DFT results

With harmonic transition-state theory on r²SCAN+rVV10//rev-vdW-DF2, we obtain for H abstraction from the hfac ligand, Rh(hfac)(CO)$_2$* → Rh(CF$_3$C(O)CC(CF$_3$)O)(CO)$_2$* + H*, on Si-covered Rh(111) (10.2 nm⁻²) (1.57 nm² cell, hfac: hexafluoroacetylacetonate) (remark: the same calculation in rev-vdW-DF2 missed its lab check on clean surfaces' barriers; the barrier may be too high, as the path starts above the reactants' lowest state; the surface itself rearranges; the slab's lower magnetic state isn't used; may be too fast, as any rise to the separated fragments isn't counted) a log10 of the reaction probability per gas-surface collision at 300 °C of 0.0.
With harmonic transition-state theory on optB88-vdW//rev-vdW-DF2, we obtain for the reaction MoH2Cp2* → MoH2(Cp)* + (Cp)* on Mo(110) precovered with 10.3 CO per nm² (1.75 nm² cell) (remark: the same calculation in rev-vdW-DF2 missed its lab check on clean surfaces' barriers; the saddle has no imaginary mode on a rigid slab; any barrier to entering the layer is left out; may be too fast, as any rise to the separated fragments isn't counted) a log10 of the reactive sticking coefficient at 300 °C, neglecting site blocking by the layer of 0.0.
With harmonic transition-state theory on r²SCAN+rVV10//rev-vdW-DF2, we obtain for the reaction WOCl4* → WOCl3* + Cl* on Si-terminated tetragonal WSi2(112) precovered with 5.6 I per nm² (1.24 nm² cell) (remark: the same calculation in rev-vdW-DF2 missed its lab check on clean surfaces' barriers; the layer has a lower arrangement that the search missed; the barrier may be too high, as the path starts above the reactants' lowest state; the saddle has no imaginary mode on a rigid slab; the surface itself rearranges; the layer rearranges into a higher form than its reference, and a lower one may exist; may include a further rebuilding of the surface; any barrier to entering the layer is left out; may be too fast, as any rise to the separated fragments isn't counted) a log10 of the reactive sticking coefficient at 300 °C, neglecting site blocking by the layer of -3.3.
Calculations on the reaction HCOOH* → HCO* + OH* on Ir(111) precovered with 2.5 Me-amd per nm² (1.61 nm² cell, Me-amd: N,N'-dimethylacetamidinate) with harmonic transition-state theory on r²SCAN+rVV10//rev-vdW-DF2 (remark: the same calculation in rev-vdW-DF2 missed its lab check on clean surfaces' barriers; any barrier to entering the layer is left out) yield a log10 of the reactive sticking coefficient at 300 °C, neglecting site blocking by the layer of 0.0.
With harmonic transition-state theory on RPBE//rev-vdW-DF2, we obtain for the reaction HCOOH* → COOH* + H* on Ru(0001) precovered with 1.3 hfac per nm² (1.59 nm² cell, hfac: hexafluoroacetylacetonate) (remark: any barrier to entering the layer is left out) a log10 of the reactive sticking coefficient at 300 °C, neglecting site blocking by the layer of -7.0.
Calculations on the SiHCl$_3$* → SiCl$_3$* + H* step on Ni/Si-terminated NiSi(111) carrying 1.9 preadsorbed N,N'-dimethylacetamidinate (Me-amd) ligands per nm² (1.54 nm² cell, Me-amd: N,N'-dimethylacetamidinate) with harmonic transition-state theory on optB88-vdW//rev-vdW-DF2 (remark: the same calculation in rev-vdW-DF2 missed its lab check on clean surfaces' barriers; the layer rearranges into a higher form than its reference, and a lower one may exist; the search may have missed a lower arrangement of the layer; any barrier to entering the layer is left out; may be too fast, as any rise to the separated fragments isn't counted) yield a log10 of the reactive sticking coefficient at 300 °C, neglecting site blocking by the layer of -2.4.
Calculations on the reaction AlH(CH3)2* → AlH(CH3)* + CH3* on Al-terminated Al3Ti(110) precovered with 15.0 F per nm² (1.4 nm² cell) with harmonic transition-state theory on optB88-vdW//rev-vdW-DF2 (remark: the same calculation in rev-vdW-DF2 missed its lab check on clean surfaces' barriers; the layer has a lower arrangement that the search missed; the barrier may be too high, as the path starts above the reactants' lowest state; the saddle has no imaginary mode on a rigid slab; the surface itself rearranges; the layer rearranges into a higher form than its reference, and a lower one may exist; may include a further rebuilding of the surface; the saddle is mainly another motion than the bond's breaking) yield a log10 of the reactive sticking coefficient at 300 °C, neglecting site blocking by the layer of -11.4.
Calculations on the reaction Al(CH3CH(CH2)CH3)3* → Al(CH3CH(CH2)CH3)2* + CH3CH(CH2)CH3* on Al-terminated RuAl(100) precovered with 1.2 dmbd per nm² (1.61 nm² cell, dmbd: 2,3-dimethylbutadiene) with harmonic transition-state theory on optB88-vdW//rev-vdW-DF2 (remark: the same calculation in rev-vdW-DF2 missed its lab check on clean surfaces' barriers; any barrier to entering the layer is left out; may be too fast, as any rise to the separated fragments isn't counted) yield a log10 of the reactive sticking coefficient at 300 °C, neglecting site blocking by the layer of -6.9.